a-InGaZnO4 obtained at a quenching rate of 3 K ps⁻¹, Ga atom (bonded to 5 O; 3.71 Å from the defect) at an O vacancy (charge +2; the missing O was bonded to 2 Ga and 1 Zn; nearest metals Ga at 1.9 Å, Ga at 2.0 Å, Zn at 2.7 Å, Zn at 2.8 Å and Zn at 3.2 Å) by r²SCAN (remark: such values missed their lab check; a learned potential made the glass; the sign means little, as η is near 1) → quadrupole coupling C_Q of ⁷¹Ga 15.6 MHz, field-gradient asymmetry η 0.93
amorphous oxide with a metal composition of In:Ga:Zn = 1:3:2, Ga atom (bonded to 5 O at 1.87 to 2.22 Å), quenched, defect-free, sample ID 2 by HSE06 on r²SCAN geometries (remark: such values missed their lab check; a learned potential made the glass) → quadrupole coupling C_Q of ⁷¹Ga 40.2 MHz